DFT results

DFT-r2SCAN gives PdGe2 (space group Pnnm) a bulk modulus of 113 GPa.
DFT-r2SCAN predicts that the Ba-Ca-Ni compound BaCa₃Ni (space group Pm3̄m) has a permittivity at 633 nm (ε1) of -4.7 and a permittivity at 633 nm (ε2) of 10.
r2SCAN+rVV10 gives Ba2CaPd3Sb4 (space group P-4m2) an absorption of a small sphere in water (400 to 700 nm) of 18 μm²/μm³ and an absorption of a small sphere in water (700 to 1350 nm) of 12 μm²/μm³.
r2SCAN+U+rVV10 predicts that Mn₃F₈·12H₂O (space group P1̄) has a mean Bader basin volume (Mn) of 8.5 Å³, a mean Bader basin volume (O) of 18.1 Å³, a mean Bader basin volume (H) of 1.7 Å³ and a mean Bader basin volume (F) of 15.2 Å³.